{"formula": "CaCu2AgAs2", "sg": "P-3m1, trigonal", "xc": "r²SCAN", "abs. cross section per particle volume (small sphere in water, 400–700 nm) [μm²/μm³]": 12, "abs. cross section per particle volume (small sphere in water, 700–1350 nm) [μm²/μm³]": 10}
{"formula": "Ca5MgAg6", "sg": "Immm, orthorhombic", "xc": "r²SCAN", "abs. cross section per particle volume (small sphere in water, 400–700 nm) [μm²/μm³]": 45, "abs. cross section per particle volume (small sphere in water, 700–1350 nm) [μm²/μm³]": 4.0}
{"formula": "WRh5Pt6", "sg": "Immm, orthorhombic", "xc": "r²SCAN", "abs. cross section per particle volume (small sphere in water, 400–700 nm) [μm²/μm³]": 8.1, "abs. cross section per particle volume (small sphere in water, 700–1350 nm) [μm²/μm³]": 2.1}
{"formula": "Cs2PtHg", "sg": "P-3m1, trigonal", "xc": "r²SCAN", "abs. cross section per particle volume (small sphere in water, 400–700 nm) [μm²/μm³]": 21, "abs. cross section per particle volume (small sphere in water, 700–1350 nm) [μm²/μm³]": 9.4}
{"formula": "Np3Se4", "sg": "I-43d", "xc": "r²SCAN", "abs. cross section per particle volume (small sphere in water, 400–700 nm) [μm²/μm³]": 8.5, "abs. cross section per particle volume (small sphere in water, 700–1350 nm) [μm²/μm³]": 5.4}
{"formula": "Au3InGe", "sg": "P21/m, monoclinic", "xc": "r²SCAN", "abs. cross section per particle volume (small sphere in water, 400–700 nm) [μm²/μm³]": 14, "abs. cross section per particle volume (small sphere in water, 700–1350 nm) [μm²/μm³]": 3.3}
{"formula": "ZrCo3Al2", "sg": "P4/mmm, tetragonal", "xc": "r²SCAN", "abs. cross section per particle volume (small sphere in water, 400–700 nm) [μm²/μm³]": 15, "abs. cross section per particle volume (small sphere in water, 700–1350 nm) [μm²/μm³]": 5.5}
{"formula": "Y6InSe5", "sg": "C2/m, monoclinic", "xc": "r2SCAN+rVV10", "abs. cross section per particle volume (small sphere in water, 400–700 nm) [μm²/μm³]": 27, "abs. cross section per particle volume (small sphere in water, 700–1350 nm) [μm²/μm³]": 12}
{"formula": "PdPtGe4", "sg": "Pnc2, orthorhombic", "xc": "r²SCAN", "abs. cross section per particle volume (small sphere in water, 400–700 nm) [μm²/μm³]": 11, "abs. cross section per particle volume (small sphere in water, 700–1350 nm) [μm²/μm³]": 3.8}
{"formula": "Li2Ca3N6", "sg": "Pmma", "xc": "r²SCAN", "abs. cross section per particle volume (small sphere in water, 400–700 nm) [μm²/μm³]": 53, "abs. cross section per particle volume (small sphere in water, 700–1350 nm) [μm²/μm³]": 8.8}
{"formula": "La2Ni4Zn5", "sg": "Fmmm", "xc": "r²SCAN", "abs. cross section per particle volume (small sphere in water, 400–700 nm) [μm²/μm³]": 17, "abs. cross section per particle volume (small sphere in water, 700–1350 nm) [μm²/μm³]": 5.6}
{"formula": "Ca3PdGa3", "sg": "C2/m, monoclinic", "xc": "r²SCAN", "abs. cross section per particle volume (small sphere in water, 400–700 nm) [μm²/μm³]": 30, "abs. cross section per particle volume (small sphere in water, 700–1350 nm) [μm²/μm³]": 6.1}
{"formula": "Ti5Ni2Ge", "sg": "I4/mcm", "xc": "r²SCAN", "abs. cross section per particle volume (small sphere in water, 400–700 nm) [μm²/μm³]": 13, "abs. cross section per particle volume (small sphere in water, 700–1350 nm) [μm²/μm³]": 5.4}
{"formula": "Y2Rh3Ir3B4", "sg": "P2/m", "xc": "r²SCAN", "abs. cross section per particle volume (small sphere in water, 400–700 nm) [μm²/μm³]": 16, "abs. cross section per particle volume (small sphere in water, 700–1350 nm) [μm²/μm³]": 4.0}
{"formula": "Pd7AgSb2", "sg": "I4/mmm, tetragonal", "xc": "r²SCAN", "abs. cross section per particle volume (small sphere in water, 400–700 nm) [μm²/μm³]": 20, "abs. cross section per particle volume (small sphere in water, 700–1350 nm) [μm²/μm³]": 5.3}
{"formula": "Zr8C4O", "sg": "P-4m2", "xc": "r²SCAN", "abs. cross section per particle volume (small sphere in water, 400–700 nm) [μm²/μm³]": 18, "abs. cross section per particle volume (small sphere in water, 700–1350 nm) [μm²/μm³]": 7.0}
{"formula": "Y2Ni3Al", "sg": "P63/mmc, hexagonal", "xc": "r²SCAN", "abs. cross section per particle volume (small sphere in water, 400–700 nm) [μm²/μm³]": 16, "abs. cross section per particle volume (small sphere in water, 700–1350 nm) [μm²/μm³]": 4.7}
{"formula": "Y6Sn2ON", "sg": "Fm-3m, cubic", "xc": "r²SCAN", "abs. cross section per particle volume (small sphere in water, 400–700 nm) [μm²/μm³]": 19, "abs. cross section per particle volume (small sphere in water, 700–1350 nm) [μm²/μm³]": 7.1}
{"formula": "Zn2InGa9", "sg": "I41/amd, tetragonal", "xc": "r²SCAN", "abs. cross section per particle volume (small sphere in water, 400–700 nm) [μm²/μm³]": 3.8, "abs. cross section per particle volume (small sphere in water, 700–1350 nm) [μm²/μm³]": 1.1}
{"formula": "V3Mo3B4", "sg": "Amm2, orthorhombic", "xc": "r²SCAN", "abs. cross section per particle volume (small sphere in water, 400–700 nm) [μm²/μm³]": 11, "abs. cross section per particle volume (small sphere in water, 700–1350 nm) [μm²/μm³]": 4.0}
{"formula": "Sr2YZrAs4", "sg": "P2/m", "xc": "r2SCAN+rVV10", "abs. cross section per particle volume (small sphere in water, 400–700 nm) [μm²/μm³]": 20, "abs. cross section per particle volume (small sphere in water, 700–1350 nm) [μm²/μm³]": 8.9}
{"formula": "Hf2MoAu", "sg": "P4/mmm, tetragonal", "xc": "r²SCAN", "abs. cross section per particle volume (small sphere in water, 400–700 nm) [μm²/μm³]": 12, "abs. cross section per particle volume (small sphere in water, 700–1350 nm) [μm²/μm³]": 6.9}
{"formula": "Rh", "sg": "Fm-3m", "xc": "r²SCAN", "abs. cross section per particle volume (small sphere in water, 400–700 nm) [μm²/μm³]": 6.3, "abs. cross section per particle volume (small sphere in water, 700–1350 nm) [μm²/μm³]": 1.4}
{"formula": "LaPtCu", "sg": "P-6m2, hexagonal", "xc": "r²SCAN", "abs. cross section per particle volume (small sphere in water, 400–700 nm) [μm²/μm³]": 14, "abs. cross section per particle volume (small sphere in water, 700–1350 nm) [μm²/μm³]": 6.7}